Computed values

## YScN$_2$ (space group I4$_1$/amd, No. 141)
TASK results
calculated band gap: 0.9 eV